Task: estimate the rev-vdW-DF2 result for Ti in place of one Si atom in the top plane of the Mo/Si-terminated tetragonal MoSi2(110) surface.
Answer: vertical position of Ti above the clean surface's outermost atoms 0.08 Å, off-center displacement of Ti 0.10 Å, shortest d(Ti–Si) 2.58 Å, shortest d(Ti–Mo) 2.67 Å, QTAIM charge of Ti 1.11 e and largest shift in a host atom's position 0.10 Å

Task: estimate the rev-vdW-DF2 result for Ti in place of one Co atom in the top plane of the ferromagnetic Co(0001) surface.
Answer: vertical position of Ti above the clean surface's outermost atoms 0.22 Å, off-center displacement of Ti 0.22 Å, shortest d(Ti–Co) 2.52 Å, QTAIM charge of Ti 1.12 e, change in the slab's magnetic moment -4.5 μB and largest shift in a host atom's position 0.04 Å

Task: estimate the rev-vdW-DF2 result for Ti in place of one Si atom 5.1 Å below the Si/Ti-terminated Ti5Si3(0001) surface.
Answer: vertical position of Ti above the clean surface's outermost atoms -5.09 Å, off-center displacement of Ti 0.14 Å, interatomic distance between Ti and the closest other Ti 2.62 Å, shortest d(Ti–Si) 2.80 Å, QTAIM charge of Ti -0.25 e and largest shift in a host atom's position 0.18 Å

Q: What does rev-vdW-DF2 give for Rh(111) with one top-layer Rh atom replaced by Ti?
A: The vertical position of Ti above the clean surface's outermost atoms is 0.00 Å, the off-center displacement of Ti is 0.00 Å, the shortest d(Ti–Rh) is 2.63 Å, the QTAIM charge of Ti is 1.34 e and the largest shift in a host atom's position is 0.03 Å.